Calculated properties

(111) face of bare silver, ordered monolayer of the carboxylic acid C5H10O2 (R-COOH → RCOO* + ½ H2, R = butyl) by BEEF-vdW on rev-vdW-DF2 geometries (remark: not checked against measurements; a small difference, which magnifies errors) => reaction energy ΔEr per molecule inserted into the monolayer (from 3.97 to 4.63 molecules/nm², negative if downhill) 0.4 eV, reaction energy ΔEr per molecule inserted into the monolayer (from 4.63 to 5.56 molecules/nm², negative if downhill) 0.0 eV
bare molybdenum(110), inhibitor layer of pyridine (bound by pyridine → C5H4N* + ½ H2), 1.54 nm² surface unit cell by optB88-vdW//r2SCAN+rVV10 (remark: r2SCAN+rVV10 missed its lab check on layers' densities and losses) => incremental reaction energy per molecule from 3.9 to 4.6 molecules per nm² -0.96 eV, incremental reaction energy per molecule from 4.6 to 5.2 molecules per nm² 0.04 eV
TiO₂ (anatase, (101) surface, no adsorbates), ordered monolayer of the thiol C12H26S (R-SH → RS* + H*, R = dodecyl, H* on a surface anion) by rev-vdW-DF2 (remark: not checked against measurements; a small difference, which magnifies errors; at one density or more, protons moved, so the layer isn't quite the equation's product) => reaction energy ΔEr per molecule inserted into the monolayer (from 2.58 to 3.45 molecules/nm², negative if downhill) -1.5 eV, reaction energy ΔEr per molecule inserted into the monolayer (from 3.45 to 5.17 molecules/nm², negative if downhill) -1.6 eV
bare copper(111), inhibitor layer of methanesulfonic acid (bound by MeSO3H → CH3SO3* + ½ H2), 1.48 nm² surface unit cell by rev-vdW-DF2//r2SCAN+rVV10 (remark: r2SCAN+rVV10 missed its lab check on layers' densities and losses) => incremental reaction energy per molecule from 4 to 4.7 molecules per nm² -0.70 eV, incremental reaction energy per molecule from 4.7 to 5.4 molecules per nm² -0.20 eV, incremental reaction energy per molecule from 5.4 to 6.1 molecules per nm² 1.06 eV
a-HfO₂ (6.7 OH/nm²), inhibitor layer of phenylphosphonic acid (bound by PhPO3H2 + OH* → PC6H5O3* + H* + H2O), 1.19 nm² surface unit cell by optB88-vdW//r2SCAN+rVV10 (remark: r2SCAN+rVV10 missed its lab check on layers' densities and losses; one patch of a glass that a learned potential made; the first product reacted further) => incremental reaction energy per molecule from 0 to 0.8 molecules per nm² -1.82 eV, incremental reaction energy per molecule from 0.8 to 1.7 molecules per nm² -1.94 eV, incremental reaction energy per molecule from 1.7 to 2.5 molecules per nm² -2.02 eV, incremental reaction energy per molecule from 2.5 to 3.3 molecules per nm² -1.16 eV, incremental reaction energy per molecule from 3.3 to 4.2 molecules per nm² -0.20 eV
adsorbate-free Cu₂O(111), ordered monolayer of the amine C12H27N (R-NH2 → RNH2*, R = dodecyl) by optB88-vdW on rev-vdW-DF2 geometries (remark: not checked against measurements; a non-stoichiometric surface may be more stable; a small difference, which magnifies errors; at one density or more, not every molecule is bonded to the surface; at one density or more, includes a rearrangement of the surface) => reaction energy ΔEr per molecule inserted into the monolayer (from 3.23 to 4.84 molecules/nm², negative if downhill) -2.0 eV
a-Al₂O₃ (7.2 OH/nm²), inhibitor layer of aniline (bound by aniline + OH* → C6H6N* + H2O), 1.11 nm² surface unit cell by rev-vdW-DF2//r2SCAN+rVV10 (remark: r2SCAN+rVV10 missed its lab check on layers' densities and losses; one patch of a glass that a learned potential made; the slab has a lower form) => incremental reaction energy per molecule from 0 to 0.9 molecules per nm² 0.19 eV, incremental reaction energy per molecule from 0.9 to 1.8 molecules per nm² 0.26 eV, incremental reaction energy per molecule from 1.8 to 2.7 molecules per nm² 0.16 eV, incremental reaction energy per molecule from 2.7 to 3.6 molecules per nm² 0.50 eV
amorphous Si₃N₄ surface with 4.3 NH₂ nm⁻² and 4.3 NH nm⁻², inhibitor layer of CF3COOH (bound by CF3COOH + NH2* → C2O2F3* + NH3), 1.16 nm² surface unit cell by ωB97M-V//r2SCAN+rVV10 (remark: r2SCAN+rVV10 missed its lab check on layers' densities and losses; one patch of a glass that a learned potential made; the slab has a lower form) => incremental reaction energy per molecule from 0 to 0.9 molecules per nm² -0.99 eV, incremental reaction energy per molecule from 0.9 to 1.7 molecules per nm² -0.72 eV, incremental reaction energy per molecule from 1.7 to 2.6 molecules per nm² -0.63 eV, incremental reaction energy per molecule from 2.6 to 3.4 molecules per nm² -0.37 eV, incremental reaction energy per molecule from 3.4 to 4.3 molecules per nm² -0.27 eV
bare ruthenium(0001), inhibitor layer of 3-hexyne (bound by hexyne → C6H9* + ½ H2), 1.57 nm² surface unit cell by r2SCAN+rVV10 (remark: this method missed its lab check on layers' densities and losses) => incremental reaction energy per molecule from 0 to 0.6 molecules per nm² -3.16 eV, incremental reaction energy per molecule from 0.6 to 1.3 molecules per nm² -3.08 eV, incremental reaction energy per molecule from 1.3 to 1.9 molecules per nm² -3.03 eV, incremental reaction energy per molecule from 1.9 to 2.5 molecules per nm² -2.86 eV, incremental reaction energy per molecule from 2.5 to 3.2 molecules per nm² -1.37 eV, incremental reaction energy per molecule from 3.2 to 3.8 molecules per nm² -0.76 eV
bare tungsten(110), inhibitor layer of hexafluoroacetylacetone (enol) (bound by Hhfac → C5HO2F6* + ½ H2), 1.48 nm² surface unit cell by r2SCAN+rVV10 (remark: this method missed its lab check on layers' densities and losses) => incremental reaction energy per molecule from 0 to 0.7 molecules per nm² -4.16 eV, incremental reaction energy per molecule from 0.7 to 1.3 molecules per nm² -4.46 eV, incremental reaction energy per molecule from 1.3 to 2 molecules per nm² -4.28 eV, incremental reaction energy per molecule from 2 to 2.7 molecules per nm² -2.03 eV
amorphous SiO₂ with a methylated surface, used as a model of SiOCH, having 2.8 Si-CH₃ and 1.4 OH per square nanometer, inhibitor layer of FC6H4NH2 (bound by FC6H4NH2 → C6H5NF* + H*, opening a bond of the surface), 1.45 nm² surface unit cell by optB88-vdW//r2SCAN+rVV10 (remark: r2SCAN+rVV10 missed its lab check on layers' densities and losses; one patch of a glass that a learned potential made; the slab may have a lower form; this layer may not form) => incremental reaction energy per molecule from 0 to 0.7 molecules per nm² -1.02 eV, incremental reaction energy per molecule from 0.7 to 1.4 molecules per nm² -1.01 eV, incremental reaction energy per molecule from 1.4 to 2.1 molecules per nm² -0.38 eV, incremental reaction energy per molecule from 2.1 to 2.8 molecules per nm² -0.45 eV, incremental reaction energy per molecule from 2.8 to 3.4 molecules per nm² -0.55 eV, incremental reaction energy per molecule from 3.4 to 4.1 molecules per nm² -0.20 eV
(0001) face of bare cobalt, ordered monolayer of the carboxylic acid C3H6O2 (R-COOH → RCOO* + ½ H2, R = ethyl) by optB88-vdW on rev-vdW-DF2 geometries (remark: not checked against measurements; a small difference, which magnifies errors) => reaction energy ΔEr per molecule inserted into the monolayer (from 3.81 to 4.76 molecules/nm², negative if downhill) -1.6 eV, reaction energy ΔEr per molecule inserted into the monolayer (from 4.76 to 5.44 molecules/nm², negative if downhill) -0.6 eV